Calculated properties

r2SCAN+rVV10 gives Se4N4(221) in C2/c a specific surface energy of 0.22 J m⁻².
r2SCAN+rVV10 predicts that the (111) surface of Bi3B4Br5 in P1 has a specific surface energy of 0.23 J m⁻².
r2SCAN gives Hf4Pt2In5(001) in P2/m a specific surface energy of 1.23 J m⁻².
r2SCAN predicts that eta-Ta2N3(101) has a specific surface energy of 1.85 J m⁻².